ABC-type thermal ALD of NiSi (A = Ni(acac)2, B = Si2Cl6, C = H2) on the Ni,Si-terminated NiSi(111) surface, doses: 10 Pa for 2 s then 100 Pa for 10 s then 100 Pa for 10 s, with 5 s purges, acac: acetylacetonate by a mean-field microkinetic model on r2SCAN+rVV10//rev-vdW-DF2 (worse than guessing on published processes) (remark: this model missed its lab check; growth from the precursor alone may be false; the model has no sink for the precursor's carbon, so any that stays limits growth; saturation is unsure, as dense layers rebuild the surface; no growth of NiSi, with solid C favoured; that may be false, as this functional puts deposition too far uphill; not yet steady) => net areal density of Ni atoms added per cycle at 300 °C 0.046 atoms/nm², net areal density of Si atoms added per cycle at 300 °C 0.022 atoms/nm², net areal density of Ni atoms added per cycle at 400 °C 0.058 atoms/nm², net areal density of Si atoms added per cycle at 400 °C 0.023 atoms/nm²
thermal ALD of Ni2Si on the Ni-terminated (100) face of δ-Ni2Si (b axis shortest, c axis longest) with NiCl2 in the first half-cycle and Si2H6 in the second, doses: 10 Pa for 2 s then 100 Pa for 10 s, with 5 s purges by a mean-field microkinetic model on optB88-vdW//rev-vdW-DF2 (worse than guessing on published processes) (remark: this model missed its lab check; growth from the precursor alone may be false; some by-products' volatility is assumed; saturation is unsure, as dense layers rebuild the surface; unlimited, CVD-like growth from an endless supply of gas, off the film's composition, with solid NiCl2 favoured; the amount may depend on the film's assumed reach) => net areal density of Ni atoms added per cycle at 200 °C 30 atoms/nm², net areal density of Si atoms added per cycle at 200 °C 61 atoms/nm², net areal density of Ni atoms added per cycle at 300 °C 46 atoms/nm², net areal density of Si atoms added per cycle at 300 °C 92 atoms/nm²
thermal NiSi2 ALD on Si-terminated NiSi2(111) with the amidinate precursor Ni(Me-amd)2 pulsed before the co-reactant SiH3CH3, doses: 10 Pa for 2 s then 100 Pa for 10 s, with 5 s purges, Me-amd: N,N'-dimethylacetamidinate by a mean-field microkinetic model on r2SCAN+rVV10//rev-vdW-DF2 (worse than guessing on published processes) (remark: this model missed its lab check; growth from the precursor alone may be false; the precursor already loosens a ligand as it lands; the model has no sink for the precursor's carbon, so any that stays limits growth; saturation is unsure, as dense layers rebuild the surface; self-limited growth, off the film's composition, with solid C favoured; the amount may depend on the film's assumed reach) => net areal density of Ni atoms added per cycle at 300 °C 6.5 atoms/nm², net areal density of Si atoms added per cycle at 300 °C 7.3 atoms/nm²